Computed values

Calculations on Al3PNSb (Imm2) with GGA-PBE yield an electronic density of states near the Fermi level (within about 0.2 eV) of 0.211 states/eV per atom.

Calculations on SiSn (P63/mmc) with GGA-PBE (remark: doubtful) yield an electronic density of states near the Fermi level (within about 0.2 eV) of 0.528 states/eV per atom.

Calculations on rutile MoO2 (P42/mnm) with r2SCAN+D3(BJ) yield an electronic density of states near the Fermi level (within about 0.2 eV) of 0.204 states/eV per atom, a spin polarization near the Fermi level of 100 %, a highest spin moment of any atom of 1.857 Bohr magnetons and a relative energy vs. the Fd-3m polymorph of -378.4 meV/atom.

With r²SCAN, we obtain for trigonal ReMoS3Se (P3m1) (-3% isotropic strain within the (0001) plane) an electronic density of states near the Fermi level (within about 0.2 eV) of 0.252 states/eV per atom.

Calculations on monoclinic Ta2TiHfN4 (P2/m) with GGA-PBEsol yield an electronic density of states near the Fermi level (within about 0.2 eV) of 0.383 states/eV per atom.

With GGA-PBEsol, we obtain for GaAl (R-3m) (-1% biaxial strain in the (0001) plane) an electronic density of states near the Fermi level (within about 0.2 eV) of 0.395 states/eV per atom and a mean magnitude of the group velocity on the Fermi surface of 13.98 10⁵ m/s.

Calculations on monoclinic Pt2CoRh (C2/m) with GGA-PBE yield an electronic density of states near the Fermi level (within about 0.2 eV) of 1.394 states/eV per atom, a mean magnitude of the group velocity on the Fermi surface of 3.040 10⁵ m/s, a spin polarization near the Fermi level of -16.17 % and a highest spin moment of any atom of 1.957 Bohr magnetons.

Calculations on AgCuAl3 (P2/m) (+1% uniaxial strain along [100]) with GGA-PBEsol yield an electronic density of states near the Fermi level (within about 0.2 eV) of 0.271 states/eV per atom, a total energy per atom referenced to zero strain of 0.648 meV/atom and a stress along the uniaxial loading direction (positive for tension) of 1.244 GPa.

With PW91, we obtain for rhombohedral IrMo (R-3m) an electronic density of states near the Fermi level (within about 0.2 eV) of 0.836 states/eV per atom and a mean magnitude of the group velocity on the Fermi surface of 6.147 10⁵ m/s.

Calculations on Co5Ge2Si3 (C2/m) with LDA yield an electronic density of states near the Fermi level (within about 0.2 eV) of 0.716 states/eV per atom, a spin polarization near the Fermi level of -4.59 % and a highest spin moment of any atom of 0.408 Bohr magnetons.

With GGA-PBE, we obtain for trigonal WPbS2Te2 (P3m1) an electronic density of states near the Fermi level (within about 0.2 eV) of 0.578 states/eV per atom.

Calculations on monoclinic Sn4Ni3Pd (Pm) with GGA-PBE yield an electronic density of states near the Fermi level (within about 0.2 eV) of 0.284 states/eV per atom.

With r²SCAN, we obtain for Co2PtPdSi2 (P-4m2) an electronic density of states near the Fermi level (within about 0.2 eV) of 0.470 states/eV per atom.

Calculations on hexagonal MoSnSe4 (P-6m2) (constrained to the SnMoS4 lattice) with RPBE yield an electronic density of states near the Fermi level (within about 0.2 eV) of 0.370 states/eV per atom.

Calculations on cubic AlAgCo (F-43m) with r²SCAN (remark: not the ground state) yield an electronic density of states near the Fermi level (within about 0.2 eV) of 0.950 states/eV per atom, a mean magnitude of the group velocity on the Fermi surface of 3.806 10⁵ m/s, a spin polarization near the Fermi level of -59.60 % and a highest spin moment of any atom of 1.973 Bohr magnetons.

With WC, we obtain for cubic SnCo (Pm-3m) an electronic density of states near the Fermi level (within about 0.2 eV) of 1.010 states/eV per atom, a mean magnitude of the group velocity on the Fermi surface of 2.365 10⁵ m/s, a spin polarization near the Fermi level of -62.59 % and a highest spin moment of any atom of 0.620 Bohr magnetons.